Calculated properties

Cd2 Cl1 P3 in C2/c
functional: PBEsol
mean distance from Cl to its 4 nearest neighbours: 3.017 Å